{"compound": "ordered Zr2.5Ti0.5Sn", "space_group": "I4/mmm", "method": "RPA@r2SCAN", "ΔHf [eV/atom]": -0.38}
{"compound": "Pb5ZnSe2Te4", "space_group": "P3m1", "method": "r²SCAN", "V/N [Å3/atom]": 40.2}
{"compound": "gallium aluminum nitride GaAl5N6", "space_group": "P31m", "method": "r2SCAN-L", "me* [m₀]": 0.31}
{"compound": "W2N (ditungsten nitride)", "space_group": "Pmmn", "method": "HSE06", "near-Fermi-level density of states (DOS, window half-width ≈ 0.4 eV) [states/eV per atom]": 0.268, "highest Gamma-point phonon wavenumber of the calculated cell [cm^-1]": 609.1}
{"compound": "La4ZnIn intermetallic", "space_group": "P4/mmm", "method": "optB88-vdW", "near-Fermi-level density of states (DOS, window half-width ≈ 0.2 eV) [states/eV per atom]": 1.437}
{"compound": "Be3Mn3Se4Te2", "space_group": "P3m1", "method": "MACE-MPA-0 (machine-learned potential)", "remark": "not the ground state", "C44 [GPa]": 9.01, "isotropic Poisson ratio (VRH)": 0.349, "aggregate compressional wave velocity VP [km s⁻¹]": 3.708, "S-wave velocity of the polycrystalline material [km s⁻¹]": 1.787, "elastic-constant Debye temperature TD [K]": 212.3}
{"compound": "indium tungsten oxide In6WO12", "space_group": "R-3", "system": "uniaxial [0001] strain of -2.4%", "method": "GGA-PBEsol", "lowest zone-center optical phonon frequency (negative if imaginary) [cm^-1]": 85.65, "orientationally averaged electronic relative permittivity εr,∞": 5.432, "long-wavelength index of refraction (isotropic average)": 2.331, "birefringence n∥ − n⊥ relative to the optic axis": -0.076}
{"compound": "Lu2H2ClI3", "space_group": "P3m1", "method": "SCAN", "remark": "doubtful: it includes the strain energy of another functional's geometry", "ΔHf [eV/atom]": -1.48}
{"compound": "ordered NaBeAs0.75P0.25", "space_group": "Imm2", "method": "GGA-PBEsol", "aggregate compressional wave velocity VP [km s⁻¹]": 5.738, "S-wave velocity of the polycrystalline material [km s⁻¹]": 3.522, "elastic-constant Debye temperature TD [K]": 440.9}
{"compound": "Zr4PtZn", "space_group": "Cmmm", "method": "PET-OMAD-S (machine-learned potential)", "remark": "without LO-TO splitting", "ω_max(Γ) [cm^-1]": 216}
{"compound": "FeCu2Sn4 intermetallic", "space_group": "I4/mmm", "method": "PET-OMat-S (machine-learned potential)", "ΔHf [eV/atom]": 0.18}
{"compound": "HfIr7 intermetallic", "space_group": "Fm-3m", "method": "LDA", "near-Fermi-level density of states (DOS, window half-width ≈ 0.2 eV) [states/eV per atom]": 0.749}